Simulation summary

BaZrBi$_{2}$ in R$\bar{3}$m, rhombohedral / r²SCAN+rVV10 / barium electric field gradient (V$_{zz}$) -2.42 ×10²¹ V/m² / asymmetry parameter η of the Ba EFG tensor 0.00 / Ba quadrupolar coupling constant C$_{Q}$ (absolute value) 13.8 MHz / highest nuclear quadrupole resonance frequency of barium 6.90 MHz / zirconium electric field gradient (V$_{zz}$) -2.29 ×10²¹ V/m² / asymmetry parameter η of the Zr EFG tensor 0.00
C18H14ClN3 in P-1 / r²SCAN+rVV10 / atomic volume 10 Å3/atom
Nb$_{5}$Cr$_{4}$Al in P4/mmm, tetragonal / r²SCAN / net magnetic moment μ 0.0 μB/atom
K$_{2}$SrTh$_{2}$Mo$_{6}$O$_{24}$ in P$\bar{1}$, triclinic / r²SCAN / ⟨V$_{Bader}$⟩(K) 19.4 Å^3 / ⟨V$_{Bader}$⟩(Sr) 16.9 Å^3 / ⟨V$_{Bader}$⟩(Th) 17.2 Å^3 / ⟨V$_{Bader}$⟩(Mo) 9.0 Å^3 / ⟨V$_{Bader}$⟩(O) 14.7 Å^3
Sr$_{2}$MnBr$_{6}$ in P2$_{1}$/c, monoclinic / r²SCAN+U+rVV10 / site-averaged Mn spin moment (incl. induced contributions) 5 μ_B
Pr$_{2}$Te$_{4}$O$_{11}$ in C2/c, monoclinic / r²SCAN / ΔE(VB1–VB2) 0.14 eV
CsLu$_{3}$Cu$_{2}$Te$_{6}$ in C2/m, monoclinic / r²SCAN+rVV10 / Cu–Te nearest-neighbor distance 2.58 Å / Lu–Cu nearest-neighbor distance 2.87 Å / Lu–Te nearest-neighbor distance 2.97 Å / Cs–Te nearest-neighbor distance 3.96 Å
Y3Mg4Pt4 in Immm / r²SCAN / formation energy from the elements -1.0 eV atom⁻¹
SrRhNpO$_{6}$ in P$\bar{3}$1c, trigonal / r²SCAN / Rh–O nearest-neighbor distance 2.02 Å / Np–O nearest-neighbor distance 2.03 Å / Sr–O nearest-neighbor distance 2.50 Å
AgIn$_{3}$ in Pm$\bar{3}$m, cubic / r²SCAN / ε$_{2}$ at 0.5 eV excluding the intraband (Drude) term 89 / ε$_{2}$ at 0.75 eV excluding the intraband (Drude) term 31 / ε$_{2}$ at 1 eV excluding the intraband (Drude) term 28 / ε$_{2}$ at 1.25 eV excluding the intraband (Drude) term 58 / ε$_{2}$ at 1.5 eV excluding the intraband (Drude) term 46 / ε$_{2}$ at 2 eV excluding the intraband (Drude) term 19
C10H12O4N2 in P-1 / r²SCAN+rVV10 / average electron effective mass 4.10 mₑ
SrRh4Sn6 in I-42m, 119Sn Mössbauer spectrum / r²SCAN / average isomer shift relative to CaSnO$_{3}$ or SnO$_{2}$ 1.92 mm/s
TmPtAs in P63/mmc / r²SCAN / unscreened Drude ħω_p 3.29 eV / minimum unscreened ħω_p over polarizations 2.74 eV / energy of the lowest-lying plasmon 15.06 eV / solar absorptance at zero transmittance 51 % / daylight transmission at 10 nm thickness 35 % / energy width ΔE of the hyperbolic window 0.03 eV
NiPt$_{3}$Al$_{2}$ in Cmmm, orthorhombic / r²SCAN / reflectivity (450 nm) 55 % / reflectivity (550 nm) 64 % / reflectivity (633 nm) 60 % / reflectivity (650 nm) 60 %
ZrAu$_{6}$Zn$_{5}$ in Cmmm, orthorhombic / r²SCAN / ε$_{2}$ at 0.5 eV excluding the intraband (Drude) term 96 / ε$_{2}$ at 0.75 eV excluding the intraband (Drude) term 73 / ε$_{2}$ at 1 eV excluding the intraband (Drude) term 48 / ε$_{2}$ at 1.25 eV excluding the intraband (Drude) term 44 / ε$_{2}$ at 1.5 eV excluding the intraband (Drude) term 32 / ε$_{2}$ at 2 eV excluding the intraband (Drude) term 23
Ni₃AuN in Pmmm / r²SCAN / ρλ along the worst axis 15.3 ×10⁻¹⁶ Ω m²